DFT results

Au5Sn in P-1
functional: LDA
density of states N(E) averaged over approximately E$_F$ ± 0.4 eV: 0.329 states/eV per atom

ScGa$_2$AlN$_4$ in No. 25
functional: r2SCAN
electron band mass: 0.30 m_0

Sr2ZnSbBi in Cmc21
functional: r2SCAN
electron band mass: 0.09 m_0

AgMn$_2$GaTe$_4$ in No. 121
functional: LDA
remark: doubtful: it includes the strain energy of another functional's geometry
formation energy per atom: 0.10 eV per atom

magnesium monosulfide in No. 136
functional: HSE06
ρ$_{calc}$: 1.980 g/cc
mean nearest-neighbour distance: 2.431 Å
unit-cell parameter a: 6.829 Å
cell length c: 4.055 Å
avg. NN distance at the S site (4 neighbors): 2.450 Å
expt.: MgS (cubic, Fm-3m): density 2.68 g/cm³ (298 K)

WV$_2$ in No. 141
functional: SCAN
density of states N(E) averaged over approximately E$_F$ ± 0.4 eV: 0.627 states/eV per atom

SiN2 in Pa-3, -1.2% biaxial strain in the (001) plane
functional: HSE06+BSE
refractive index at λ = 589 nm from the Bethe–Salpeter equation: 2.332

BaSrCuAs$_2$ in No. 36
functional: PET-OMat-S (machine-learned potential)
remark: doubtful: it relaxed to a cell whose proportions differ from the given one's by over 8%
modulus of rigidity (Hill average): 16.63 GPa
modulus of elasticity (Hill average): 42.93 GPa
Poisson's ratio ν$_H$ in the Hill approximation: 0.290
polycrystalline P-wave velocity: 3.387 km s⁻¹
polycrystalline transverse sound velocity: 1.841 km s⁻¹
θ$_D$ from the mean sound velocity: 197.5 K

ScCuIn in No. 194
functional: LDA
formation energy per atom: -0.40 eV per atom

Ta$_3$CN$_2$ in No. 38
functional: MACE-MPA-0 (machine-learned potential)
mean atomic volume: 11.5 Å³ per atom

In$_2$GaAlN$_4$ in No. 111, -1% isotropic strain within the (001) plane
functional: PBEsol
mean atomic volume: 12.9 Å³ per atom

HgZnSn$_2$Bi$_4$ in No. 82
functional: r2SCAN
unit-cell parameter a: 6.632 Å
cell length c: 13.31 Å
ρ$_{calc}$: 7.601 g/cc
mean nearest-neighbour distance: 2.809 Å

Br2ICl in C2/m, +3% biaxial strain in the (001) plane
functional: r2SCAN+D3(BJ)
remark: doubtful: it relaxed to a cell whose proportions differ from the given one's by over 8%; without LO-TO splitting
highest-frequency Γ mode without LO–TO splitting: 262 cm^-1

DyCuP2 in I-4m2
functional: PBEsol+SOC
magnetic moment: 1.14 μB/atom

BaVNiP$_2$ in No. 119, +0.8% isotropic strain within the (110) plane
functional: optB88-vdW
density of states N(E) averaged over approximately E$_F$ ± 0.2 eV: 0.432 states/eV per atom
spin polarization around the Fermi energy: 52.85 %
maximum atom-resolved spin moment: 0.967 μB

wurtzite zinc monosulfide in No. 186, ε_[11-20] = -2.4%, uniaxial
functional: HSE06
calculated lowest direct bandgap: 3.231 eV
expt.: unstrained ZnS (2H, P63mc): band gap 3.91 eV (2 K, gap at Gamma)

MnSnF$_6$ in No. 148
functional: r2SCAN+rVV10
remark: not the ground state; doubtful: it includes the strain energy of another functional's geometry
formation energy per atom: -2.86 eV per atom

Nb$_4$AsP$_3$ in No. 5, -0.75% isotropic strain within the (001) plane
functional: PET-OMat-S (machine-learned potential)
lowest zone-centre optic mode frequency (negative when imaginary): 145.1 cm^-1

SrAcGaO4 in I4mm
functional: HLE16
hole effective mass (harmonic mean over directions): 2.437 m_0

CdNiC$_2$O$_6$ in No. 148, -1% isotropic strain within the (0001) plane
functional: r2SCAN
maximum atom-resolved spin moment: 1.710 μB
strain energy per atom: 1.551 meV/atom
mean in-plane normal stress in the tension-positive convention: -2.458 GPa

Ir$_4$Ni in No. 166, ε$_{biax}$ = -3% in the (0001) plane, all other strains zero
functional: r2SCAN
density of states N(E) averaged over approximately E$_F$ ± 0.2 eV: 1.030 states/eV per atom
strain energy per atom: 73.59 meV/atom
mean in-plane normal stress in the tension-positive convention: -31.64 GPa

Pd5AgTe in P4/mmm
functional: PET-OMat-S (machine-learned potential)
elastic tensor component C$_{44}$: 54.14 GPa
Poisson's ratio ν$_H$ in the Hill approximation: 0.372
polycrystalline P-wave velocity: 4.080 km s⁻¹
polycrystalline transverse sound velocity: 1.842 km s⁻¹
θ$_D$ from the mean sound velocity: 237.8 K

NaSr$_2$CsCl$_6$ in No. 146
functional: PBEsol
electron band mass: 0.43 m_0

BeCu2SiS4 in I-42m, +1% biaxial strain in the (100) plane
functional: PBEsol
ε$_s$: 9.4